DFT results

Calculations on interstitial tantalum in ScTaO4 (scandium tantalate) in Pnc2 with r²SCAN with HSE06 band edges yield a unpaired electrons (charge +5) of 0.00, a unpaired electrons (charge +4) of 1, a unpaired electrons (charge +3) of 0.00, a unpaired electrons (charge +2) of 1, a unpaired electrons (charge +1) of 2 and a unpaired electrons (charge 0) of 1. Calculations on germanium on the boron site in K4B10O15(OH)4 in C2/c (8f lattice site located at 0.04, 0.34, 0.83) with HSE06 hybrid DFT yield a transition level above valence band (+1/-1) of 4.39 eV and a transition level below conduction band (+1/-1) of 2.62 eV. Calculations on germanium on the lanthanum site adjacent to nitrogen on the oxygen site in hexagonal lanthanum oxide in P-3m1 with PBE0 (remark: the host may rearrange around N_O(+1)) yield a binding energy (positive if they attract) (Ge_La(+1) + N_O(+1) → Ge_La–N_O(+2)) of 1.12 eV. Calculations on antisite arsenic on the gallium sublattice in GaAs (gallium arsenide) with r²SCAN with HSE06 band edges yield a transition level above valence band (+2/+1) of 0.30 eV, a transition level below conduction band (+2/+1) of 1.05 eV, a transition level above valence band (+1/0) of 0.73 eV and a transition level below conduction band (+1/0) of 0.62 eV. Calculations on a self-trapped hole polaron in Ca3B2N4 in Pnnm with r2SCAN meta-GGA yield a trapping energy of 0.13 eV, a level above valence band of 0.88 eV and a distortion energy of 0.75 eV. Calculations on a configurationally random alloy of Y1.833Gd1.167GaO6 in Cmc2_1 with r2SCAN meta-GGA yield a mean sizes of spin moments in atomic spheres (Gd) of 6.84 μB. Calculations on Ca3Si8P14 in P2_1/c with r2SCAN meta-GGA yield an energy above hull of 0.0 meV/atom, a cohesive energy of 4.13 eV/atom and a density of 2.51 g/cm³. Calculations on the gold interstitial in AlN (aluminum nitride) with HSE06 hybrid DFT (remark: further charges may be stable) yield a transition level above valence band (+3/+1) of 0.32 eV, a transition level below conduction band (+3/+1) of 5.28 eV, a transition level above valence band (+1/-1) of 4.23 eV and a transition level below conduction band (+1/-1) of 1.37 eV. With r2SCAN meta-GGA, we obtain for the (021) surface of AgZn3GaS5 in P1 (AgZn3GaS4-terminated, with S beneath, from the bulk band edges) an ionization energy of 6.0 eV. Calculations on copper interstitial migration in anatase titanium dioxide (q=+1) with HSE06 hybrid DFT yield a migration barrier (in all three dimensions) of 0.56 eV. With r²SCAN+U, we obtain for the (010) surface of NbMoO4 in Cmmm (ending in O over NbMoO2) a tensile surface stress averaged over directions of 0.5 N/m. Calculations on cobalt on the scandium site in YSc3O6 in P2_1/m (2e Wyckoff site, (x, y, z) = (0.17, 0.25, 0.59)) with r²SCAN with HSE06 band edges yield a transition level above valence band (-1/-2) of 4.22 eV and a transition level below conduction band (-1/-2) of 0.04 eV.